Calculated properties

PET-OMAD-S (machine-learned potential) gives ThCr2Si2-type Ir2LaSi2 a bulk modulus B of 154 GPa.

DFT-PBEsol gives ZnHgS2 (No. 186) a hole effective mass mh* harmonically averaged over directions of 0.162 m_0, a shear modulus (VRH average) of 22.67 GPa, an E_VRH of 61.09 GPa, an elastic modulus C11 of 92.42 GPa and an elastic modulus C12 of 51.19 GPa.

DFT-PBEsol gives InB2P3 (No. 119) an elastic modulus C44 of 80.74 GPa, a Poisson's ratio (Voigt–Reuss–Hill average) of 0.250, an empirical Vickers hardness estimate of 10.86 GPa, a longitudinal sound velocity vl (polycrystalline) of 7.211 km/s, a polycrystalline shear wave velocity of 4.164 km/s and a Debye temperature (elastic) of 554.3 K.

DFT (LDA) predicts that InAg3 (No. 25) has an electronic density of states near the Fermi level (within about 0.2 eV) of 0.274 states/eV per atom.

DFT (LDA) predicts that BV2 (No. 164) has a formation energy from the elements of -0.17 eV per atom.

DFT (LDA) predicts that Al2Zr3HfC2 (No. 156) has a formation energy from the elements of -0.72 eV per atom.

DFT-PBEsol predicts that ZrHf3C4 (No. 221) has an atomic volume of 12.3 Å³/atom.

DFT-PBE predicts that KCs3Cl4 (No. 221) has a me* of 0.45 m_0.